Computed values

Formula  Space group  Case  Functional  Remark  Result  measured
Ti3InN  Pm-3m  -  MS2  doubtful: it includes the strain energy of another functional's geometry  enthalpy of formation -0.93 eV atom⁻¹  -
Ta₄Nb₅  I4/mmm, no. 139  -  PET-OMAD-S (machine-learned potential)  without LO-TO splitting  highest phonon wavenumber at q = 0 (without LO–TO splitting) 172 cm⁻¹  -
tricalcium diphosphide  P6₃/mmc, no. 194  -  HSE06  -  crystal density 1.967 g/cm3; mean NN distance 2.792 angstrom; length of lattice vector a 4.731 angstrom; c-axis lattice parameter 15.86 angstrom; mean first-shell distance at the P site 2.876 angstrom  Ca3P2 (tetragonal): density = 2.51 g/cm³ (288 K)
InGa₃BBi₅  R3m, no. 160  -  PET-MAD-S 1.6 (machine-learned potential)  -  C44 23.56 GPa; Poisson's ratio (Voigt–Reuss–Hill average) 0.262; aggregate compressional wave velocity VP 3.214 km/s; aggregate shear-wave velocity VS 1.826 km/s; θD^el 192.4 K  -
HfZrLiCuSn₄  Pmm2, no. 25  -  MACE-MPA-0 (machine-learned potential)  -  lowest optical phonon frequency at Γ (imaginary shown as negative) 58.76 cm⁻¹  -
Mg₃Zn₃S₄Te₂  P3m1, no. 156  -  AM05  -  enthalpy of formation -0.80 eV atom⁻¹  -
Mo16AgAu  C2/m  -0.8% uniaxial strain along [100]  r2SCAN  -  d_max from Ag to its first coordination shell 3.204 angstrom; avg. transverse strain εT 0.332 %  -
AlSeCl₇  P1, no. 1  -  r2SCAN+rVV10  doubtful: it includes the strain energy of another functional's geometry  enthalpy of formation -1.11 eV atom⁻¹  -
SNF  P4̄2₁c, no. 114  at 3 GPa  r2SCANh  -  photon energy at which the absorption coefficient reaches 10 μm⁻¹ 5.304 eV; 589 nm reflectivity 10.46 %; optical constant n at 589 nm 1.956; optical extinction coefficient at a wavelength of 589 nm 0.000; optical constant n at 193 nm 2.148; optical extinction coefficient at a wavelength of 193 nm 0.939  -
CuGa₂Te₄  I4̄2m, no. 121  input cell in Fmm2, No. 42  r2SCAN  -  V/N 29.4 A^3/atom  -
Ag₄In  R3̄m, no. 166  -  PBEsol  -  electronic DOS in a window of about ±0.2 eV centered on the Fermi energy 0.278 states/eV per atom  -
Hf₄BO₃  Pm3̄m, no. 221  lattice fixed to that of Hf₄BN₃  r2SCAN  -  B0 218 GPa  -
NbW₄  I4/m, no. 87  -  HISS  -  electronic DOS in a window of about ±0.2 eV centered on the Fermi energy 0.284 states/eV per atom  -
Mn₃Co₂PtNi₂  Fmm2, no. 42  -  PBEsol  doubtful  enthalpy of formation -0.03 eV atom⁻¹  -
TaRhCo₄  F4̄3m, no. 216  -  PBEsol  -  V/N 12.0 A^3/atom  -
Cd₄Te₃Se  P4̄3m, no. 215  -  r2SCAN  -  electron effective mass 0.09 m_e  -
In₅AlN₆  Pm, no. 6  -  HSE06  -  crystal density 6.514 g/cm3; mean NN distance 2.062 angstrom; length of lattice vector a 5.985 angstrom; lattice parameter b 3.446 angstrom; c-axis lattice parameter 8.467 angstrom; cell angle beta (conventional cell) 90.00 °  -
ZrPd₂Sb  P6₃/mmc, no. 194  lattice fixed to that of ZrNi₂Sb  PBEsol  -  B0 324 GPa  -
Ga2Se2Te  I41md  -  SOGGA  -  electron effective mass 0.33 m_e  -
C₁₀H₁₀O₄S₂  P1̄, no. 2  at 2 GPa  DD-r2SCANH  -  computed smallest direct gap 5.196 eV  -
niobium(IV) sulfide  R3̄m, no. 166  -3% uniaxial deformation along [112̄0], cell otherwise fixed  rev-vdW-DF2  -  electronic DOS in a window of about ±0.2 eV centered on the Fermi energy 0.561 states/eV per atom; mean Fermi velocity ⟨vF⟩ 4.590 10⁵ m/s; strain energy per atom 8.712 meV atom⁻¹; axial stress under uniaxial loading (tensile positive) -5.083 GPa  -
YTi₂Ge₄  Immm, no. 71  lattice fixed to that of YSc₂Ge₄  PBEsol+DMFT  -  maximum PM-phase persistent d-shell moment 0.193 μ_B; largest equal-time local magnetic moment of any d shell 1.671 μ_B; ratio of the quasiparticle effective mass to the band mass 1.168  -
KHgCl₃  Pm3̄m, no. 221  -  HSE12s  -  B0 34 GPa  -
Sr₄PBiS  I4mm, no. 107  at 3 GPa  r2SCAN  -  V/N 32.9 A^3/atom  -